Simulation summary

formula	case	theory	remark	result
F-terminated m-HfO2(-111) (18.3 F nm⁻²)	C atom (bonded to 2 C and 2 Co) of intact adsorbed dicobalt hexacarbonyl tert-butylacetylene, θ = 0.76 nm⁻²	r²SCAN+rVV10	the surface is metastable, as it has a lower form; a bond of the surface opens	d_min(C–C) 1.34 angstrom; maximum C–C bond length 1.50 angstrom; shortest C–Co bond 1.96 angstrom; longest C–Co bond length 1.98 angstrom; height h above the top non-H atom of the adsorbate-free slab 3.9 angstrom
clean Si(100)-p(2×2) surface with asymmetric dimers	C atom (bonded to 2 C and O) of intact adsorbed phenol, θ = 0.85 nm⁻²	r²SCAN+rVV10	-	d_min(C–C) 1.34 angstrom; maximum C–C bond length 1.49 angstrom; bonded C–O distance 1.36 angstrom; height h above the top non-H atom of the adsorbate-free slab 2.0 angstrom